Relaxed structures from a DFT study of interstitial Cu at the As core of the perfect 60° dislocation in AlAs (F-43m)

They can include metastable forms and reference structures, such as a clean host or a free molecule. Learned potentials proposed many of the starting structures, and made any amorphous part.

The defect in the dipole's cell (Al288As288Cu, charge +2, net moment 1 μB), relaxed in r2SCAN:
577
Lattice="18.933 -19.7561 -0.9002 22.6942 19.7561 0.4501 0 0 16.0645" pbc="T T T"
As 24.829 -0.433 -0.254
As 23.031 -3.706 -0.001
Al 18.334 -2.869 -0.018
Al 25.34 -2.866 -0.001
Al 23.198 -6.17 0.13
As 16.082 -3.735 0.076
As 20.663 -16.874 0.204
Al 23.03 -16.03 0.199
As 23.201 -13.565 0.231
As 25.622 -10.283 0.226
Al 20.942 -9.454 0.216
As 20.888 -6.99 0.155
As 27.974 -6.923 0.189
Al 16.266 -6.186 0.217
Al 30.311 -5.994 0.246
As 30.358 -3.429 0.154
Al 16.134 -16.059 0.265
As 16.292 -13.605 0.325
Al 25.559 -12.773 0.255
Al 18.59 -12.748 0.262
As 18.637 -10.289 0.264
Al 27.963 -9.441 0.265
Al 14.064 -9.48 0.375
As 14 -7.04 0.371
Al 11.627 -3.013 0.376
Al 32.897 -2.764 0.448
As 11.143 -0.628 0.351
As 11.779 -10.295 0.504
Al 9.456 -6.379 0.608
As 40.467 -0.44 0.598
Al 35.964 0.434 0.642
As 7.139 -7.059 0.718
As 9.455 -3.987 0.723
As 33.574 -0.366 0.706
As 36.521 2.853 0.781
Al 5.158 -2.848 0.864
Al 32.189 3.947 0.949
Al 34.488 7.044 0.896
Al 8.204 0.34 1.015
Al 1.2 0.45 1.029
As 32.171 6.349 1.001
As 5.764 -0.434 1.053
As 8.876 2.751 1.115
As 29.927 3.117 1.065
Al 29.844 10.281 1.1
As 11.336 6.027 1.25
Al 27.583 7.081 1.173
As 27.543 9.505 1.195
Al 11.369 3.497 1.267
As 25.33 6.188 1.297
Al 13.672 6.95 1.311
As 13.676 9.462 1.25
As 20.686 9.452 1.33
Al 16.025 10.282 1.313
Al 22.993 10.292 1.296
As 16.088 12.766 1.313
As 23.047 12.75 1.324
Al 18.448 13.569 1.349
Al 25.351 13.606 1.277
As 16.27 2.858 1.443
Al 25.463 3.742 1.359
As 18.42 6.163 1.375
Al 20.731 6.991 1.361
As 18.651 16.033 1.407
As 25.535 16.062 1.356
Al 21.024 16.882 1.407
As 23.221 2.86 1.464
Al 18.582 3.701 1.465
As 14.454 -0.505 1.595
As 21.359 -0.436 1.735
As 28.27 -0.368 1.733
Al 16.701 0.413 1.66
Al 23.626 0.424 1.712
As 19.518 -3.71 2.01
As 26.626 -3.656 2.048
Al 21.803 -2.875 1.973
Al 30.256 0.922 2.005
Al 14.929 -2.91 2.075
Al 28.97 -2.765 2.096
Al 19.545 -16.034 2.218
Al 22.047 -12.738 2.237
As 22.108 -10.272 2.225
Al 24.437 -9.455 2.221
As 17.423 -7.007 2.223
As 24.406 -6.978 2.151
Al 19.707 -6.168 2.151
Al 26.733 -6.137 2.175
As 17.22 -16.91 2.257
As 19.724 -13.575 2.26
Al 15.191 -12.745 2.339
As 29.124 -10.335 2.289
Al 17.491 -9.461 2.273
As 31.481 -6.894 2.28
As 15.205 -10.303 2.362
Al 12.859 -6.261 2.402
Al 33.863 -6.14 2.417
As 12.735 -3.829 2.384
Al 10.63 -9.532 2.534
As 34.03 -3.659 2.463
Al 36.464 -2.87 2.519
As 10.6 -7.123 2.595
As 37.021 -0.445 2.638
Al 39.392 0.418 2.616
Al 6.046 -6.223 2.749
Al 8.436 -3.111 2.764
Al 32.657 0.696 2.753
Al 35.519 3.784 2.807
As 6.127 -3.784 2.851
As 33.228 3.064 2.929
As 35.591 6.213 2.884
As 2.269 -0.411 3.03
Al 4.63 0.452 3.021
Al 31.032 7.108 3.03
As 8.977 -0.721 3.084
As 5.24 2.87 3.104
Al 7.673 3.609 3.097
Al 28.778 3.907 3.101
As 30.997 9.519 3.088
As 7.789 6.098 3.169
As 28.741 6.317 3.163
Al 10.159 6.895 3.243
Al 12.508 10.331 3.242
Al 26.411 10.312 3.219
As 12.696 2.771 3.305
As 14.894 6.147 3.34
Al 24.178 7.01 3.31
As 17.196 9.452 3.329
As 24.127 9.46 3.296
Al 19.528 10.274 3.338
As 26.438 12.752 3.271
Al 21.92 13.578 3.341
As 26.611 2.905 3.369
Al 15.029 3.675 3.413
As 21.893 6.161 3.373
Al 17.229 6.98 3.372
As 19.591 12.739 3.354
As 22.123 16.037 3.405
Al 24.456 16.911 3.374
Al 13.226 0.349 3.498
As 19.772 2.861 3.497
Al 22.056 3.706 3.46
As 17.884 -0.437 3.72
Al 20.162 0.417 3.71
Al 27.052 0.493 3.695
As 24.826 -0.434 3.757
As 23.027 -3.706 4.008
Al 18.343 -2.872 4
Al 25.337 -2.866 4.011
Al 23.195 -6.17 4.142
As 16.097 -3.742 4.095
As 20.66 -16.875 4.218
Al 23.025 -16.03 4.212
As 23.197 -13.567 4.244
As 25.621 -10.287 4.236
Al 20.94 -9.454 4.228
As 20.886 -6.991 4.164
As 27.974 -6.927 4.203
Al 16.271 -6.194 4.234
As 30.358 -3.431 4.17
As 11.162 -0.646 4.225
Al 16.135 -16.061 4.276
As 16.291 -13.606 4.329
Al 25.554 -12.777 4.261
Al 18.591 -12.75 4.274
As 18.636 -10.29 4.274
Al 27.962 -9.446 4.276
Al 30.311 -5.997 4.261
Al 14.072 -9.506 4.385
As 14.016 -7.076 4.379
Al 11.615 -3.059 4.433
As 11.78 -10.303 4.521
Al 32.898 -2.765 4.464
Al 9.454 -6.384 4.63
As 40.463 -0.441 4.616
As 7.137 -7.06 4.737
As 9.433 -3.987 4.747
As 33.576 -0.367 4.721
Al 35.967 0.432 4.657
As 36.522 2.852 4.794
Al 5.127 -2.878 4.882
Al 34.487 7.038 4.912
Al 1.194 0.45 5.047
Al 32.189 3.944 4.965
As 32.17 6.345 5.017
As 5.601 -0.441 5.065
Al 7.963 0.29 5.054
As 29.927 3.114 5.08
Al 29.842 10.28 5.117
As 8.809 2.726 5.181
Al 27.583 7.08 5.189
As 27.542 9.504 5.212
Al 11.384 3.441 5.283
As 11.327 5.985 5.275
As 25.33 6.188 5.313
Al 13.663 6.929 5.329
As 13.67 9.446 5.268
As 20.679 9.445 5.346
Al 16.019 10.273 5.33
Al 22.987 10.286 5.312
As 23.038 12.744 5.341
As 16.085 12.759 5.329
Al 25.34 13.596 5.294
Al 25.463 3.742 5.375
As 18.412 6.151 5.392
Al 20.724 6.984 5.378
Al 18.445 13.565 5.365
As 18.648 16.03 5.423
As 25.508 16.052 5.375
Al 21.02 16.88 5.422
As 16.253 2.839 5.461
As 23.221 2.859 5.48
Al 18.571 3.689 5.485
As 14.383 -0.515 5.661
As 21.368 -0.438 5.748
As 28.267 -0.37 5.747
Al 16.66 0.39 5.688
Al 23.632 0.424 5.727
Cu 10.385 0.893 5.847
As 19.528 -3.713 6.026
Al 21.81 -2.877 5.989
Al 30.256 0.918 6.017
As 26.624 -3.657 6.061
Al 14.941 -2.919 6.088
Al 28.968 -2.766 6.11
Al 19.544 -16.035 6.235
As 22.105 -10.272 6.239
Al 24.435 -9.456 6.232
As 17.431 -7.014 6.237
As 24.404 -6.979 6.164
Al 19.713 -6.171 6.166
Al 26.731 -6.138 6.188
As 17.218 -16.907 6.274
As 19.721 -13.575 6.276
Al 22.045 -12.738 6.254
As 29.123 -10.334 6.301
Al 17.496 -9.468 6.287
As 31.481 -6.895 6.295
Al 15.196 -12.763 6.352
As 15.217 -10.328 6.37
Al 12.869 -6.323 6.404
Al 33.863 -6.14 6.432
As 12.77 -3.898 6.378
As 34.03 -3.659 6.479
Al 36.466 -2.87 6.537
Al 10.628 -9.544 6.551
As 10.596 -7.135 6.614
Al 39.393 0.42 6.637
As 37.022 -0.445 6.655
Al 6.048 -6.216 6.767
Al 8.446 -3.082 6.788
Al 32.657 0.693 6.768
Al 35.519 3.779 6.822
As 6.137 -3.771 6.87
As 33.227 3.061 6.945
As 35.592 6.206 6.899
Al 31.031 7.101 7.046
As 8.974 -0.686 7.135
As 2.244 -0.41 7.06
Al 4.591 0.466 7.088
As 5.217 2.878 7.127
Al 28.778 3.904 7.116
As 30.994 9.511 7.104
Al 7.639 3.641 7.189
As 7.777 6.122 7.18
As 28.739 6.312 7.179
Al 26.411 10.315 7.235
Al 10.152 6.898 7.255
Al 24.178 7.01 7.326
As 17.188 9.438 7.345
As 24.127 9.461 7.312
Al 12.507 10.331 7.256
As 26.44 12.756 7.287
As 12.633 2.679 7.373
As 26.61 2.903 7.384
Al 15.005 3.632 7.434
As 14.876 6.114 7.359
As 21.894 6.161 7.388
Al 17.216 6.962 7.389
Al 19.521 10.266 7.355
As 19.585 12.733 7.37
Al 21.913 13.574 7.358
As 22.111 16.035 7.423
Al 24.44 16.91 7.396
As 19.774 2.86 7.513
Al 22.057 3.706 7.476
As 17.899 -0.441 7.726
Al 13.253 0.269 7.689
Al 20.173 0.416 7.719
Al 27.052 0.492 7.711
As 24.827 -0.435 7.773
As 23.029 -3.707 8.026
Al 18.355 -2.875 8.015
Al 25.338 -2.868 8.028
As 16.111 -3.748 8.106
As 20.652 -16.873 8.24
Al 23.014 -16.026 8.24
Al 20.94 -9.455 8.246
As 20.886 -6.991 8.183
As 27.973 -6.923 8.217
Al 16.28 -6.203 8.247
Al 23.196 -6.172 8.159
As 30.358 -3.43 8.185
Al 16.134 -16.059 8.296
As 23.195 -13.562 8.263
Al 18.59 -12.75 8.292
Al 25.551 -12.763 8.28
As 18.635 -10.291 8.293
As 25.618 -10.276 8.252
Al 27.961 -9.442 8.289
Al 30.311 -5.995 8.275
As 16.29 -13.605 8.353
Al 14.084 -9.543 8.393
As 14.039 -7.123 8.375
Al 11.67 -3.214 8.433
As 11.782 -10.313 8.535
Al 32.898 -2.764 8.48
As 11.219 -0.814 8.543
Al 9.445 -6.394 8.648
As 40.461 -0.439 8.641
As 33.575 -0.367 8.737
Al 35.966 0.432 8.674
As 7.13 -7.07 8.752
As 9.427 -3.995 8.769
As 36.522 2.852 8.812
Al 5.127 -2.852 8.89
Al 34.487 7.03 8.927
Al 32.188 3.94 8.98
As 32.169 6.341 9.033
As 5.659 -0.421 9.082
Al 8.034 0.387 9.088
Al 1.192 0.451 9.085
As 29.926 3.112 9.096
Al 29.839 10.27 9.131
As 8.826 2.762 9.186
Al 27.581 7.076 9.204
As 27.538 9.5 9.227
Al 11.329 3.482 9.327
As 11.326 6.012 9.289
As 25.328 6.185 9.329
Al 13.665 6.937 9.346
As 13.672 9.452 9.282
Al 16.021 10.276 9.346
Al 22.988 10.288 9.327
As 16.086 12.761 9.345
Al 25.342 13.602 9.309
Al 25.463 3.74 9.39
As 18.415 6.157 9.408
Al 20.728 6.988 9.392
As 20.681 9.448 9.361
As 23.039 12.747 9.356
Al 18.446 13.566 9.382
As 18.648 16.031 9.441
As 25.511 16.06 9.387
Al 21.021 16.882 9.444
As 16.258 2.844 9.484
As 23.221 2.858 9.495
Al 18.575 3.697 9.498
As 14.503 -0.51 9.743
Al 16.748 0.407 9.72
Al 23.632 0.422 9.742
As 21.367 -0.439 9.766
As 28.267 -0.37 9.763
As 19.529 -3.714 10.048
Al 21.811 -2.878 10.008
Al 30.255 0.917 10.033
As 26.625 -3.656 10.078
Al 14.976 -2.942 10.115
Al 28.969 -2.766 10.127
As 24.404 -6.976 10.182
Al 19.713 -6.172 10.186
Al 26.732 -6.137 10.204
As 17.215 -16.905 10.294
Al 19.54 -16.032 10.258
As 19.721 -13.573 10.295
Al 22.045 -12.736 10.273
As 22.106 -10.27 10.258
As 29.123 -10.319 10.316
Al 17.493 -9.467 10.307
Al 24.434 -9.452 10.252
As 17.429 -7.013 10.26
As 31.482 -6.889 10.311
Al 15.194 -12.755 10.377
As 15.211 -10.317 10.406
Al 12.911 -6.419 10.418
Al 33.865 -6.137 10.448
As 12.852 -4.023 10.367
As 34.03 -3.656 10.496
Al 10.625 -9.554 10.564
As 10.606 -7.147 10.621
Al 36.465 -2.868 10.554
As 37.019 -0.443 10.674
Al 39.39 0.421 10.659
Al 6.035 -6.234 10.779
Al 8.381 -3.114 10.799
Al 32.656 0.694 10.784
Al 35.519 3.78 10.839
As 6.088 -3.794 10.877
As 35.592 6.207 10.918
As 33.227 3.062 10.962
As 11.239 -0.951 11.147
As 8.836 -0.695 11.119
As 2.28 -0.407 11.084
Al 4.643 0.462 11.112
As 5.228 2.884 11.144
Al 28.777 3.903 11.133
Al 31.03 7.098 11.062
As 30.992 9.507 11.119
Al 7.648 3.658 11.181
As 7.778 6.138 11.197
As 28.738 6.311 11.195
Al 10.15 6.919 11.271
Al 24.178 7.009 11.342
As 24.124 9.459 11.328
Al 12.51 10.338 11.271
Al 26.408 10.309 11.251
As 26.429 12.748 11.302
As 12.663 2.79 11.39
As 26.61 2.903 11.401
As 14.891 6.146 11.374
As 21.894 6.162 11.404
Al 17.229 6.98 11.406
As 17.196 9.453 11.361
Al 19.528 10.274 11.371
As 19.592 12.74 11.387
Al 21.92 13.58 11.376
As 22.124 16.04 11.442
Al 24.457 16.915 11.417
As 19.777 2.863 11.527
Al 15.023 3.673 11.46
Al 22.059 3.708 11.49
Al 13.237 0.401 11.642
Al 20.19 0.421 11.747
Al 27.053 0.492 11.727
As 17.924 -0.438 11.767
As 24.828 -0.435 11.79
As 23.03 -3.707 12.045
Al 18.361 -2.874 12.042
Al 25.339 -2.868 12.045
As 16.117 -3.749 12.144
As 20.887 -6.991 12.202
As 27.974 -6.919 12.235
Al 23.197 -6.171 12.178
As 30.358 -3.428 12.202
As 20.658 -16.871 12.256
Al 16.132 -16.056 12.315
Al 23.023 -16.027 12.256
As 23.199 -13.562 12.281
Al 25.553 -12.76 12.3
Al 18.59 -12.748 12.311
As 18.635 -10.288 12.312
As 25.619 -10.273 12.27
Al 20.94 -9.454 12.265
Al 27.961 -9.436 12.307
Al 16.279 -6.202 12.272
Al 30.311 -5.992 12.292
Al 11.634 -3.164 12.281
As 16.289 -13.601 12.375
Al 14.08 -9.523 12.438
As 14.031 -7.098 12.449
Al 32.897 -2.763 12.497
As 11.782 -10.308 12.553
Al 9.46 -6.381 12.649
As 40.47 -0.438 12.656
Al 35.962 0.434 12.692
As 7.141 -7.058 12.763
As 9.431 -3.977 12.754
As 33.572 -0.365 12.754
As 36.52 2.853 12.83
Al 5.154 -2.846 12.92
Al 34.487 7.034 12.945
Al 32.188 3.942 12.998
As 5.754 -0.419 13.103
Al 1.205 0.451 13.097
As 29.926 3.114 13.113
As 32.169 6.343 13.05
Al 29.844 10.28 13.147
Al 8.157 0.423 13.157
As 8.858 2.805 13.189
Al 27.584 7.081 13.221
As 27.543 9.505 13.243
As 11.331 6.048 13.305
As 25.331 6.189 13.345
As 13.677 9.466 13.299
Al 22.992 10.292 13.345
Al 25.349 13.608 13.328
Al 11.363 3.531 13.359
Al 25.465 3.743 13.407
As 18.42 6.162 13.424
Al 13.674 6.955 13.364
Al 20.731 6.991 13.409
As 20.685 9.452 13.378
Al 16.026 10.285 13.362
As 16.089 12.768 13.362
As 23.045 12.751 13.374
Al 18.449 13.57 13.398
As 25.53 16.066 13.409
As 16.267 2.86 13.498
As 23.223 2.86 13.511
Al 18.583 3.7 13.515
As 18.652 16.035 13.457
Al 21.026 16.884 13.459
As 14.419 -0.497 13.667
Al 16.684 0.415 13.709
As 21.379 -0.437 13.788
As 28.266 -0.369 13.782
Al 23.64 0.425 13.763
Al 21.814 -2.877 14.027
As 19.531 -3.713 14.071
As 26.625 -3.656 14.096
Al 14.921 -2.917 14.109
Al 28.969 -2.765 14.144
Al 30.254 0.919 14.053
As 24.405 -6.977 14.201
Al 19.714 -6.171 14.205
Al 26.733 -6.137 14.223
As 17.218 -16.906 14.309
Al 19.544 -16.031 14.271
As 19.723 -13.572 14.311
Al 22.047 -12.736 14.289
As 22.108 -10.27 14.275
As 29.124 -10.312 14.335
Al 17.494 -9.464 14.327
Al 24.437 -9.455 14.272
As 17.43 -7.011 14.282
As 31.483 -6.886 14.328
Al 15.193 -12.753 14.398
As 15.212 -10.314 14.434
Al 12.856 -6.253 14.435
As 12.716 -3.812 14.375
Al 33.866 -6.135 14.465
As 34.031 -3.655 14.512
Al 10.631 -9.533 14.578
As 10.601 -7.121 14.636
Al 36.466 -2.867 14.569
As 37.019 -0.442 14.688
Al 39.389 0.422 14.668
Al 6.052 -6.218 14.796
Al 8.452 -3.098 14.819
Al 32.655 0.695 14.803
As 6.143 -3.777 14.897
Al 35.518 3.782 14.857
As 35.591 6.21 14.936
As 33.226 3.063 14.979
As 9.076 -0.731 15.081
As 2.301 -0.408 15.09
Al 4.677 0.448 15.118
Al 28.778 3.907 15.15
Al 31.033 7.107 15.078
As 30.998 9.518 15.135
As 5.241 2.878 15.156
Al 7.663 3.656 15.195
As 7.785 6.137 15.215
As 28.741 6.316 15.212
Al 10.154 6.928 15.294
As 24.13 9.463 15.344
Al 12.511 10.342 15.289
Al 26.414 10.315 15.267
As 26.444 12.756 15.318
As 12.684 2.762 15.374
As 26.611 2.906 15.418
As 14.895 6.148 15.389
As 21.897 6.164 15.42
Al 17.23 6.982 15.421
Al 24.18 7.012 15.358
As 17.198 9.455 15.377
Al 19.53 10.276 15.387
As 19.593 12.742 15.403
Al 21.922 13.581 15.391
Al 24.461 16.917 15.431
As 19.779 2.864 15.544
Al 15.018 3.672 15.469
Al 22.061 3.709 15.507
As 22.128 16.04 15.456
Al 13.178 0.316 15.589
Al 27.054 0.494 15.746
As 17.896 -0.433 15.754
Al 20.171 0.42 15.751
